How well do first-principles methods describe double perovskite Ca2InTaO6?

Static dielectric constant
- expt.: 24 (ceramic, at microwave frequency)
- calculated, DFT (r2SCAN): 23.5
- calculated, DFT-PBEsol: 25.7
- calculated, r2SCANh: 22.8